Computed values

With GGA-PBEsol, we obtain for Ni substituting for Cu (site 2 of 2) in CuBiO2 (space group P-1) (1 in 6) (remark: doubtful: it relaxed to a cell whose proportions differ from the given one's by over 8%) a total spin magnetic moment of the cell of 1 μ_B and a largest atomic spin magnetic moment of 0.802 μ_B.
With r2SCAN meta-GGA, we obtain for a Ru atom occupying a Zn lattice site (site 2 of 4) in 8H-ZnS (1/24 substitution) a total spin magnetic moment of the cell of 2 μ_B and a largest atomic spin magnetic moment of 1.310 μ_B.
With HSEsol, we obtain for a neutral Cd-site vacancy (site 2 of 3) in rhombohedral Cd₃Zn₄O₇ (space group R3m, no. 160) (cell size N_atoms = 42) (remark: doubtful) a total spin magnetic moment of the cell of 2 μ_B.
Calculations on a Pb atom occupying a Ti lattice site (site 2 of 2) in Th2S3-type Ti₂O₃ (1/16 substitution) with GGA-PBEsol (remark: doubtful) yield a total spin magnetic moment of the cell of 0.176 μ_B and a largest atomic spin magnetic moment of 0.055 μ_B.
With r2SCAN meta-GGA, we obtain for a Cl atom occupying an O lattice site (2-fold site) in trigonal ordered Rb₁.₅Na₀.₅RuO₄ (space group P3̄m1, no. 164) (1/24 substitution) a total spin magnetic moment of the cell of 13 μ_B and a largest atomic spin magnetic moment of 1.737 μ_B.
With TASK, we obtain for a Si atom occupying an As lattice site (next to 3 Al and 1 B) in trigonal AlB₂As₃ (space group P3m1, no. 156) (1/27 substitution) (remark: doubtful) a total spin magnetic moment of the cell of 0.346 μ_B and a largest atomic spin magnetic moment of 0.043 μ_B.
Calculations on a Fe atom occupying a Pb lattice site in scrutinyite (PbO₂) (Fe doping level: 12.5%) with r2SCAN+rVV10 yield a total spin magnetic moment of the cell of 3.969 μ_B and a largest atomic spin magnetic moment of 3.185 μ_B.
Calculations on a neutral S-site vacancy (site 2 of 4) in monoclinic CsVP₂S₇ (space group C2, no. 5) (cell size N_atoms = 33) with r2SCAN+D3(BJ) yield a total spin magnetic moment of the cell of 6 μ_B and a largest atomic spin magnetic moment of 1.807 μ_B.
With PBEsol+SOC, we obtain for a Ce atom occupying a Ba lattice site in scheelite-type BaWO₄ (space group I4₁/a, no. 88) (1/4 substitution) (remark: doubtful: the moment doesn't fit the electron count, so bands are partly filled on this k-mesh) a total spin magnetic moment of the cell of 1.877 μ_B, a largest atomic spin magnetic moment of 1.004 μ_B and a maximum absolute local orbital moment of 1.003 μ_B.
With GGA-PBEsol, we obtain for a Pt atom occupying an In lattice site in cubic In₂Ge₂O₇ (1/8 substitution) a total spin magnetic moment of the cell of 1 μ_B and a largest atomic spin magnetic moment of 0.496 μ_B.
With r2SCAN meta-GGA, we obtain for an O atom occupying a F lattice site in rhombohedral HgGeF₆ (space group R3̄, no. 148) (1/24 substitution) a total spin magnetic moment of the cell of 1 μ_B and a largest atomic spin magnetic moment of 0.847 μ_B.
With PBEsol+D3(BJ), we obtain for a B atom occupying a Si lattice site in orthorhombic Ba₂SiSe₄ (space group Ama2, no. 40) (1/4 substitution) a total spin magnetic moment of the cell of 1 μ_B and a largest atomic spin magnetic moment of 0.134 μ_B.
Calculations on a Mn atom occupying an In lattice site in trigonal InSb (space group P3m1, no. 156) (1/18 substitution) with GGA-PBEsol (remark: doubtful: the moment doesn't fit the electron count, so bands are partly filled on this k-mesh) yield a total spin magnetic moment of the cell of 4.426 μ_B and a largest atomic spin magnetic moment of 3.947 μ_B.
Calculations on a neutral Ga vacancy (site 1 of 3) in Sr3Ga3N5 (space group P-1) (44-atom cell) with r2SCAN+D3(BJ) yield a total spin magnetic moment of the cell of 3 μ_B and a largest atomic spin magnetic moment of 0.686 μ_B.
Calculations on a Mo atom occupying a Sr lattice site (12-fold site) in Ruddlesden–Popper Sr₃Ti₂O₇ (Mo doping level: 16.7%) with GGA-PBEsol yield a total spin magnetic moment of the cell of 2 μ_B.
With GGA-PBEsol, we obtain for an As atom occupying a S lattice site (site 1 of 2) in monoclinic ordered CuGaS₁.₅Te₀.₅ (space group C2, no. 5) (1/12 substitution) (remark: doubtful) a total spin magnetic moment of the cell of 0.205 μ_B and a largest atomic spin magnetic moment of 0.041 μ_B.
Calculations on a neutral Cl-site vacancy in tetragonal AmOCl (space group P4/nmm, no. 129) (cell size N_atoms = 24) with HSE12 yield a total spin magnetic moment of the cell of 49 μ_B and a largest atomic spin magnetic moment of 5.507 μ_B.
With r2SCAN meta-GGA, we obtain for a neutral O vacancy in HMnOCl (space group Cmc21) (32-atom cell) a total spin magnetic moment of the cell of 0.000 μ_B and a largest atomic spin magnetic moment of 4.393 μ_B.
Calculations on a neutral Mg-site vacancy (site 1 of 2) in orthorhombic Mg₃NiO₄ (space group Cmmm, no. 65) (cell size N_atoms = 32) with r2SCAN+rVV10 yield a total spin magnetic moment of the cell of 6 μ_B and a largest atomic spin magnetic moment of 1.494 μ_B.
Calculations on a Sb atom occupying a S lattice site in trigonal ordered GaTe₀.₂₅Se₀.₅S₀.₂₅ (space group P3m1, no. 156) (1/4 substitution) with r2SCAN+D3(BJ) (remark: doubtful: the moment doesn't fit the electron count, so bands are partly filled on this k-mesh) yield a total spin magnetic moment of the cell of 0.779 μ_B and a largest atomic spin magnetic moment of 0.124 μ_B.
Calculations on a Li atom occupying a Si lattice site in orthorhombic SiSe₂ (1/12 substitution) with BEEF-vdW yield a total spin magnetic moment of the cell of 2.999 μ_B and a largest atomic spin magnetic moment of 0.356 μ_B.
With GAM, we obtain for a Mn atom occupying a Mg lattice site in rhombohedral MgCN₂ (space group R3̄m, no. 166) (1/8 substitution) a total spin magnetic moment of the cell of 5.002 μ_B and a largest atomic spin magnetic moment of 4.521 μ_B.
Calculations on a neutral Y-on-Li antisite defect in tetragonal LiYS₂ (space group I4₁/amd, no. 141) (cell size N_atoms = 32) with GGA-PBEsol (remark: doubtful: the moment doesn't fit the electron count, so bands are partly filled on this k-mesh) yield a total spin magnetic moment of the cell of 0.686 μ_B and a largest atomic spin magnetic moment of 0.074 μ_B.
With GGA-PBEsol, we obtain for a Co atom occupying an Ag lattice site in α-AgAlO₂ (1/7 substitution) a total spin magnetic moment of the cell of 1.999 μ_B and a largest atomic spin magnetic moment of 1.934 μ_B.
With r2SCAN meta-GGA, we obtain for a neutral Hf-site vacancy in orthorhombic La₂HfZrO₇ (space group Imma, no. 74) (cell size N_atoms = 44) a total spin magnetic moment of the cell of 4 μ_B and a largest atomic spin magnetic moment of 0.699 μ_B.
With r2SCAN+D3(BJ)-ATM, we obtain for a neutral As-site vacancy in monoclinic ordered Ba₂AuAs₀.₅P₀.₅ (space group P2/m, no. 10) (cell size N_atoms = 32) (remark: doubtful) a total spin magnetic moment of the cell of 0.328 μ_B and a largest atomic spin magnetic moment of 0.027 μ_B.
Calculations on Ru substituting for Ge in ilmenite-type MgGeO3 (space group R-3) (25% Ru) with OFR2 yield a total spin magnetic moment of the cell of 2 μ_B and a largest atomic spin magnetic moment of 1.448 μ_B.
Calculations on a Te atom occupying a Cl lattice site in cubic Tl₂ReCl₆ (space group Fm3̄m, no. 225) (1/24 substitution) with LAK (remark: not the ground state) yield a total spin magnetic moment of the cell of 11 μ_B and a largest atomic spin magnetic moment of 2.599 μ_B.
Calculations on a neutral N-site vacancy in cubic CuH₃NCl (space group I2₁3, no. 199) (cell size N_atoms = 48) with r2SCAN+D3(BJ)-ATM yield a total spin magnetic moment of the cell of 1 μ_B and a largest atomic spin magnetic moment of 0.134 μ_B.
With GGA-PBEsol, we obtain for Nb substituting for Y in M-YTaO4 (space group C2/c) (1 in 4) a total spin magnetic moment of the cell of 2 μ_B and a largest atomic spin magnetic moment of 1.005 μ_B.
With r2SCAN meta-GGA, we obtain for a neutral Ba-site vacancy in cubic BaSrCoWO₆ (space group F4̄3m, no. 216) (cell size N_atoms = 40) (remark: not the ground state) a total spin magnetic moment of the cell of 14 μ_B and a largest atomic spin magnetic moment of 2.899 μ_B.
Calculations on a Cl atom occupying a N lattice site (site 4 of 7) in trigonal Ta₂Nb₃V₂N₇ (space group P3m1, no. 156) (Cl doping level: 4.76%) with GGA-PBEsol (remark: doubtful) yield a total spin magnetic moment of the cell of 0.234 μ_B and a largest atomic spin magnetic moment of 0.057 μ_B.